Calculated properties

Zn2P2Se6 (R-3) was studied in r2SCAN+rVV10, where its calculated minimum vertical gap of the isolated monolayer minus its band gap equals 0.21 eV, its single-layer E_vac − E_VBM (E_vac − E_F for a metal) equals 5.80 eV, its vacuum level difference across the freestanding monolayer equals 0.00 eV, its calculated bandgap difference ΔE_g (isolated layer minus bulk crystal) equals 0.21 eV and its areal magnetization of an isolated monolayer equals 0 μB per nm².

SnO (Iba2) was studied in optB86b-vdW, where its calculated minimum vertical gap of the isolated monolayer minus its band gap equals 0.19 eV, its single-layer E_vac − E_VBM (E_vac − E_F for a metal) equals 5.45 eV, its vacuum level difference across the freestanding monolayer equals 0.00 eV, its calculated bandgap difference ΔE_g (isolated layer minus bulk crystal) equals 1.34 eV and its areal magnetization of an isolated monolayer equals 0 μB per nm².

Within r2SCAN+rVV10, AgNbCl6 (C2) (orbitals: Ag Cl Nb) is found to have a calculated minimum vertical gap of the isolated monolayer minus its band gap of 0.03 eV, a single-layer E_vac − E_VBM (E_vac − E_F for a metal) of 7.18 eV, a vacuum level difference across the freestanding monolayer of 0.00 eV, a calculated bandgap difference ΔE_g (isolated layer minus bulk crystal) of 0.25 eV and an areal magnetization of an isolated monolayer of 0 μB per nm².

monoclinic LaBiOS2 was studied in rev-vdW-DF2, where its calculated minimum vertical gap of the isolated monolayer minus its band gap equals 0.00 eV, its single-layer E_vac − E_VBM (E_vac − E_F for a metal) equals 5.43 eV, its vacuum level difference across the freestanding monolayer equals 0.00 eV, its calculated bandgap difference ΔE_g (isolated layer minus bulk crystal) equals 0.18 eV and its areal magnetization of an isolated monolayer equals 0 μB per nm².

Within r2SCAN+D4, FeOCl-type TiNI is found to have a calculated minimum vertical gap of the isolated monolayer minus its band gap of 0.00 eV, a single-layer E_vac − E_VBM (E_vac − E_F for a metal) of 5.56 eV, a vacuum level difference across the freestanding monolayer of 0.00 eV, a calculated bandgap difference ΔE_g (isolated layer minus bulk crystal) of 0.08 eV and an areal magnetization of an isolated monolayer of 0 μB per nm².

Within r2SCAN+rVV10, ZnCl2 (R-3m) is found to have a calculated minimum vertical gap of the isolated monolayer minus its band gap of 0.06 eV, a single-layer E_vac − E_VBM (E_vac − E_F for a metal) of 8.17 eV, a vacuum level difference across the freestanding monolayer of 0.00 eV, a calculated bandgap difference ΔE_g (isolated layer minus bulk crystal) of 0.39 eV and an areal magnetization of an isolated monolayer of 0 μB per nm².

MoO3 (C2221) was studied in r2SCAN+D4, where its calculated minimum vertical gap of the isolated monolayer minus its band gap equals 0.00 eV, its single-layer E_vac − E_VBM (E_vac − E_F for a metal) equals 8.18 eV, its vacuum level difference across the freestanding monolayer equals 0.00 eV, its calculated bandgap difference ΔE_g (isolated layer minus bulk crystal) equals 0.08 eV and its areal magnetization of an isolated monolayer equals 0 μB per nm².